1. Li2SrP2 [I4/mmm]: HSEsol net magnetic moment μ 0.00 Bohr magnetons per atom
2. FeCo3B4 [Pm]: r2SCAN meta-GGA bulk modulus B_0 295 GPa